Calculated properties

With RPBE on r2SCAN geometries, we obtain for solute Na atoms in zirconium nitride (ZrN) (space group Fm-3m, #225) (chemical potentials bounded by the elemental phases or spontaneous vacancy formation, competing compounds not considered) (remark: the same calculation in r2SCAN missed its lab check) an equilibrium activation energy of diffusion by Zr vacancies, from its most stable site (Zr-rich) of 5.59 eV and an equilibrium activation energy of diffusion by Zr vacancies, from its most stable site (N-rich) of 3.62 eV.
Calculations on solute Co atoms in zirconium diboride (ZrB2) (space group P6/mmm, #191) (chemical potentials bounded by the elemental phases or spontaneous vacancy formation, competing compounds not considered) with RPBE on r2SCAN geometries (remark: the same calculation in r2SCAN missed its lab check; may not be converged with the cell's size; this route is in doubt) yield an equilibrium activation energy of diffusion by Zr vacancies, from its most stable site (Zr-rich) of 12.30 eV and an equilibrium activation energy of diffusion by Zr vacancies, from its most stable site (B-rich) of 6.18 eV.